Calculated properties

## Cu2I4BrCl (Pm)
PBEsol results
polycrystalline longitudinal elastic wave velocity v$_{l}$: 2.443 km s⁻¹
transverse wave speed c$_{T}$ in a polycrystalline solid: 1.363 km s⁻¹
Debye characteristic temperature from elastic data: 145.0 K

## rock-salt GaAs (Fm-3m)
MACE-MPA-0 (machine-learned potential) results
polycrystalline longitudinal elastic wave velocity v$_{l}$: 4.382 km s⁻¹
transverse wave speed c$_{T}$ in a polycrystalline solid: 2.364 km s⁻¹
Debye characteristic temperature from elastic data: 294.7 K
observed: GaAs (F-43m): longitudinal speed of sound 5.24 km/s, transverse speed of sound 3.35 km/s (single crystal, 300 K, piezoelectrically active shear mode); GaAs (phase not stated): Debye temperature 345 K (listed as high-temperature value)

## FePd$_{3}$Au (No. 15)
PBEsol results
polycrystalline longitudinal elastic wave velocity v$_{l}$: 4.597 km s⁻¹
transverse wave speed c$_{T}$ in a polycrystalline solid: 2.169 km s⁻¹
Debye characteristic temperature from elastic data: 297.5 K

## cubic TiS$_{2}$ (No. 227)
r2SCAN results
polycrystalline longitudinal elastic wave velocity v$_{l}$: 5.629 km s⁻¹
transverse wave speed c$_{T}$ in a polycrystalline solid: 3.296 km s⁻¹
Debye characteristic temperature from elastic data: 403.2 K
observed: TiS2 (P-3m1): Debye temperature 234 K (calorimetric, from T^3 term below 7 K, low-temperature heat capacity)

## Cs$_{2}$HgF$_{6}$ (No. 225)
SevenNet-0 (machine-learned potential) results
polycrystalline longitudinal elastic wave velocity v$_{l}$: 2.011 km s⁻¹
transverse wave speed c$_{T}$ in a polycrystalline solid: 1.096 km s⁻¹
Debye characteristic temperature from elastic data: 127.7 K

## ordered Mg$_{0.125}$Zn$_{0.875}$Se$_{0.125}$Te$_{0.875}$ (No. 25)
PBEsol results
polycrystalline longitudinal elastic wave velocity v$_{l}$: 3.826 km s⁻¹
transverse wave speed c$_{T}$ in a polycrystalline solid: 2.031 km s⁻¹
Debye characteristic temperature from elastic data: 223.1 K

## HfCrAl$_{4}$ (No. 51)
PBEsol results
polycrystalline longitudinal elastic wave velocity v$_{l}$: 5.709 km s⁻¹
transverse wave speed c$_{T}$ in a polycrystalline solid: 3.168 km s⁻¹
Debye characteristic temperature from elastic data: 414.7 K

## InAl$_{2}$AsSb$_{2}$ (No. 44)
PBEsol results
polycrystalline longitudinal elastic wave velocity v$_{l}$: 4.455 km s⁻¹
transverse wave speed c$_{T}$ in a polycrystalline solid: 2.468 km s⁻¹
Debye characteristic temperature from elastic data: 267.8 K